Computed values

When CsKAuSb (P21/m, #11) is calculated with r²SCAN, the electron effective mass is 0.43 mₑ. When Cs2LiInI4 (P2/m, #10) is calculated with r2SCAN+rVV10, the electron effective mass is 0.54 mₑ. We ran GGA-PBEsol on Pb2ZnSSe2 (Imm2, #44) and found that its electron effective mass is 0.19 mₑ. We ran r²SCAN on MgZnSe2 (P3m1) and found that its electron effective mass is 0.16 mₑ.